Computed values

GaN (space group P42/mnm, no. 136) | RPA@r2SCAN | energy relative to the wurtzite structure 59.96 meV/atom